Crystal; Case; Theory; Remark; Energy of the 0/-1 transition level relative to the valence-band edge of GaN [eV]; Ec − E(0/-1), GaN [eV]; Thermodynamic charge-state transition energy (0/-1) measured from the valence band top of amorphous SiO2 [eV]; E_CBM(a-SiO2) − ε(0/-1) [eV]
interstitial hydrogen close to the interface between SiO2 and GaN(1-100); depth of 3.3 Å in amorphous SiO2 from interface 1, 1 O neighbor(s) in charge state +1, 1 Si neighbor(s) in charge state -1; HSE06; "one site in one model; a metastable level; this method missed its lab check"; 1.61; 1.61; 2.60; 4.87